Simulation summary

an O vacancy in amorphous In-Ga-Sn oxide (In:Ga:Sn = 1:1:1), Fermi level at the conduction band minimum, against ½O2 by r2SCAN (remark: a learned potential made the glass; not checked against measurements; some of its traps are shallow in r2SCAN, and may ionise in a larger cell) -> standard deviation over sites of the formation energy (charge 0) 0.54 eV
ZrHfO4 (P-1), Rh incorporated on the Hf sublattice, atomically ordered alloy by r2SCAN with HSE06 band edges (remark: less sure for a partly filled d or f shell; the host's gap may be too narrow) -> transition level above valence band (+2/+1) 0.62 eV, transition level below conduction band (+2/+1) 4.76 eV, transition level above valence band (+1/0) 1.23 eV, transition level below conduction band (+1/0) 4.15 eV, transition level above valence band (0/-1) 1.97 eV, transition level below conduction band (0/-1) 3.41 eV